DFT results

Within HSE06 on r²SCAN geometries, an O atom (bonded to 2 In and 1 Ga; 2.95 Å from the defect) at an O vacancy (charge +2; the missing O was bonded to 1 In, 2 Ga and 1 Zn; nearest metals In at 2.2 Å, Zn at 2.4 Å, Ga at 2.5 Å, Ga at 2.8 Å and In at 3.1 Å) in a-InGaZnO$_4$ cooled at a rate of 3 × 10¹² K/s (remark: such values missed their lab check; a learned potential made the glass) is found to have a C_Q (e²qQ/h) of ¹⁷O of 2.91 MHz.
Within RPBE ΔSCF on r²SCAN+rVV10 geometries, a surface Ru atom (bonded to 9 Ru, and to W of the adsorbate; level with the adsorbate-free surface's top heavy atom) beside reacted WOCl4 (split into Cl3OW (on Ru) and Cl (on Ru)) on bare Ru(0001) (coverage 0.99 per nm²) (remark: its lab check passed, but had no case like this; other products may be lower) is found to have a binding energy of the Ru 3d5/2 photoemission line (zero at the Fermi level, calibrated using one measured line) of 279.70 eV and a Ru 3d5/2 chemical shift referenced to the substrate's own Ru 3d5/2 line of -0.30 eV.
the gas-phase reaction AlH2(iPr-amd) → AlH2(CH3) + CH3CH(CH3)NC(CH3)NCHCH3 (iPr-amd: N,N'-diisopropylacetamidinate) was studied in transition-state theory on r²SCAN-D4//PBE0-D3(BJ) with Lindemann falloff (remark: the same calculation in ωB97M-V missed its lab check on main-group rates; the saddle lies below the separated products; a bond opens before this saddle, over an unknown barrier), where its log10 of an upper bound on the rate constant in s⁻¹ at 300 °C, in 100 Pa of N$_2$ equals -6.3.
Within transition-state theory with Eckart tunneling on CCSD(T)//ωB97X-D3(BJ), the gas-phase reaction HCl + SiH(OSiH3)3 → H2 + SiCl(OSiH3)3 (second reactant: a molecular model of a hydride; surface modeled: silica) (remark: not checked against measurements) is found to have a base-10 logarithm of the limiting high-pressure rate constant k$_∞$ in cm³ molecule⁻¹ s⁻¹ at 100 °C of -33.8, a base-10 logarithm of the limiting high-pressure rate constant k$_∞$ in cm³ molecule⁻¹ s⁻¹ at 200 °C of -29.5, a base-10 logarithm of the limiting high-pressure rate constant k$_∞$ in cm³ molecule⁻¹ s⁻¹ at 300 °C of -26.6 and a base-10 logarithm of the limiting high-pressure rate constant k$_∞$ in cm³ molecule⁻¹ s⁻¹ at 400 °C of -24.5.
A substitutional sodium impurity at the boron site in h-BN was studied in DD-RSH-CAM, where its r$_{min}$(Na–N), charge state q = +1 equals 2.22 Å, its off-centre displacement of the Na atom at charge +1 equals 1.37 Å, its r$_{min}$(Na–N), charge state q = 0 equals 2.20 Å, its off-centre displacement of the Na atom at charge 0 equals 1.31 Å, its r$_{min}$(Na–N), charge state q = -1 equals 2.18 Å and its off-centre displacement of the Na atom at charge -1 equals 1.19 Å.
SiMe3(NMe2) adsorbed on AlN(0001), with NH2 on three in four of the top Al atoms and NH3 on the rest (coverage 1.00 per nm², intact) was studied in r²SCAN+rVV10 (remark: the slab has an unscreened polarization field), where its energy cost of deforming the surface to its adsorbed geometry equals 0.05 eV, its distortion energy of the adsorbate, E$_{dist}$,ads equals 0.03 eV, its interaction energy of the deformed adsorbate and surface equals -0.69 eV and its ΔE$_c$,nl on adsorption (nonlocal dispersion term) equals -0.41 eV.
The band of the twist of NH2 bonded to Hf and Si (one mode per cell) at the reacting site after the step N-H* + Hf(NMe2)4 → N-Hf(NMe2)3* + HNMe2 on NH$_2$/NH-terminated β-Si$_3$N$_4$(0001) (6.0 NH$_2$ nm⁻², 6.0 NH nm⁻²) (1.5 nm² cell) was studied in DFT-PBEsol (remark: such values missed their lab check in r2SCAN+rVV10; the product may have lower forms), where its harmonic vibrational frequency equals 918 cm-1.
A C atom (in CH3Al; bonded to 3 H and Al) of reacted AlMe3 (split into CH3Al (on Co and Si) and 2 × CH3 (on Si)) on bare CoSi$_2$(111) slab whose topmost trilayer is Si–Co–Si (coverage 0.91 per nm²) was studied in RPBE ΔSCF on r²SCAN+rVV10 geometries (remark: not checked against measurements; other products may be lower), where its ΔE$_B$(C 1s) relative to C bound to 3 H and Al in gaseous Me3Al, after adding the work function Φ of the adsorbate-free surface equals -1.20 eV.
the gas-phase reaction Fe(CO)4(NH3) → Fe(CO)3(NH3) + CO was studied in PBE0-D3(BJ) (remark: this method missed its lab check; a ground state's spin is unsure), where its bond-breaking enthalpy at 298 K equals 111.7 kJ/mol and its reaction entropy at 298 K and 1 bar equals 184 J/(mol K).
a (21$\bar{3}$4) twin boundary in MoP with the WC structure was studied in DFT-r2SCAN, where its largest interstitial site radius, taken to the nearest atomic centre rather than the atom's surface equals 2.18 Å.
The cobalt–vacancy pair in Cu (Fm$\bar{3}$m, #225) (in the lowest form on its migration path) was studied in DFT-r2SCAN (remark: a rival form or path lies close; the same calculation in PBEsol missed its lab check), where its relaxation volume ΔV$_{rel}$ equals -3.4 Å^3.
the gas-phase dissociation AsH2(NEt2)⁻ → AsH(NEt2) + H⁻ was studied in ωB97M-V//ωB97X-D3(BJ) (remark: not checked against measurements; the ion is at best metastable), where its 0 K dissociation energy equals 1.41 eV.
the reactant complex of the gas-phase protolysis Rh(C2H4)2Cp + HCOOH → Rh(C2H4)2(HCOO) + CpH (singlet) was studied in ωB97X-D3(BJ), where its distance between the H and C atoms that become bonded in the reaction equals 2.68 Å and its MBO(H–C) for the bond formed during the reaction equals 0.00.
Within PBE0-D3(BJ)/SMD//B3LYP-D4, B–O bond cleavage in BF$_2$-OSi(OH)$_3$ (a borosilicate glass cluster model) by OH⁻ in aqueous solution (3 further explicit waters, etchant at 1 mol/L, an alternative to the lowest path found, associative path) (remark: this method missed its lab check; rough, as a constrained structure stands in for a saddle) is found to have an effective activation Gibbs energy at 25 °C (maximum rise above the lowest preceding minimum, reactants included) of 93.7 kJ/mol.
the decomposition SiClI$_2$* → SiI$_2$* + Cl* over Si-terminated PtSi(011), indexed with b < a < c was studied in harmonic transition-state theory on RPBE//rev-vdW-DF2 (remark: a bond is so stretched that an adsorbate may be little more than its pieces; an earlier saddle may be higher; further bonds break past the saddle), where its log10 of the forward rate constant in s⁻¹ at 200 °C equals 11.6, its log10 of the forward rate constant in s⁻¹ at 300 °C equals 11.8 and its log10 of the forward rate constant in s⁻¹ at 400 °C equals 11.9.
the gas-phase dissociative ionization e⁻ + CaF → Ca⁺ + F + 2 e⁻ was studied in B2GP-PLYP-D3(BJ)//ωB97X-D3(BJ) (remark: not checked against measurements), where its thermodynamic energy threshold E$_{thr}$ at 0 K equals 11.42 eV.
Within HSE06 ΔSCF on r²SCAN+rVV10 geometries, a Ru atom (bonded to 10 C, and to Al of the surface) of intact adsorbed Ru(EtCp)2 on clean α-Al$_2$O$_3$(0001) (coverage 0.73 per nm²) (remark: its lab check passed, but had no case like this; its calibration, in a metal, may not carry over; less sure for a transition metal in a compound) is found to have a Ru 3d5/2 BE (vs. E$_{vac}$ of the adsorbate-free surface, one-point calibration to experiment) of 286.15 eV.
The reaction O-H* + GaMe3 → O-GaMe2* + CH4 (first ligand exchange) on Si(100)-2×1 covered by OH and H (one each per dimer), same-side OH arrangement along the dimer row (1.18 nm² cell) was studied in transition-state theory on RPBE//r²SCAN+rVV10 (remark: r2SCAN+rVV10 missed its lab check on barriers), where its log₁₀ of the rate of crossing the barrier from the gas, per free site, in s⁻¹, at p = 1 Torr and T = 100 °C equals -9.8, its log₁₀ of the rate of crossing the barrier from the gas, per free site, in s⁻¹, at p = 1 Torr and T = 200 °C equals -7.7, its log₁₀ of the rate of crossing the barrier from the gas, per free site, in s⁻¹, at p = 1 Torr and T = 300 °C equals -6.3 and its log₁₀ of the rate of crossing the barrier from the gas, per free site, in s⁻¹, at p = 1 Torr and T = 400 °C equals -5.3.
Within scalar-relativistic PBE0, a free pair of neutral titanium and hafnium atoms (lowest electronic state found, relative to the separate atoms) (remark: not checked against measurements) is found to have an energy relative to the separated atoms at R = 0.7 Å of 619.9 eV, an energy relative to the separated atoms at R = 0.8 Å of 359.9 eV and an energy relative to the separated atoms at R = 0.9 Å of 212.5 eV.
Within DFT-HSE06, ZnO (wurtzite), Na content 8.33% and Ga content 8.33% of cation sites (stress-free, one quasi-random Zn40Na4Ga4O48 cell) (remark: the same calculation in r2SCAN+rVV10 missed its lab check) is found to have an ordinary component of the high-frequency dielectric tensor, E ⊥ c of 3.60 and a high-frequency relative permittivity ε$_∞$ along c of 3.65.
a 2-atom Cu cluster on bare hexagonal La2O3(0001) (unreacted with the surface) was studied in rev-vdW-DF2 (remark: the same calculation in r2SCAN+rVV10 missed its lab check), where its energy of the heaped or upright form less the flat-lying form equals 0.12 eV.
Within transition-state theory on rev-vdW-DF2//r²SCAN+rVV10, bis(ethylcyclopentadienyl)ruthenium adsorbed on HfO$_2$($\bar{1}$11) (monoclinic, chlorinated, terminal Cl 2.3/nm², bridging Cl 6.9/nm²) (1.31 nm² cell) (remark: not checked against measurements; includes the strain of a crowded layer) is found to have an Arrhenius E$_{des}$ for intact molecular desorption at 250 °C of 0.52 eV, a log10 of the first-order rate constant for molecular desorption in s⁻¹ at 150 °C of 11.2 and a log10 of the first-order rate constant for molecular desorption in s⁻¹ at 250 °C of 12.4.
Within RPBE//rev-vdW-DF2, CH$_2$C(C)CH$_2$* dissociation into CH$_2$CC* and CH$_2$* on the Al-terminated θ-CuAl$_2$(001) surface (remark: not checked against measurements; the surface itself rearranges) is found to have a ΔE$_r$ (each adsorbed species calculated separately) of 0.14 eV.
Si nitride Si-N bond cleavage by HF$_2$⁻ (Si(OH)F$_2$-NHSiH$_3$ cluster, aqueous phase) (3 further explicit waters, etchant at 1 mol/L, associative path) was studied in ωB97M-V/C-PCM//B3LYP-D4 (remark: this method missed its lab check; ωB97M-V's Si-N barriers are far below those from measured etch rates), where its effective activation Gibbs energy at 25 °C (maximum rise above the lowest preceding minimum, reactants included) equals 21.3 kJ/mol and its log10 of the reaction rate per bond in 1/s from the Eyring equation at 25 °C with 1 M etchant equals 9.1.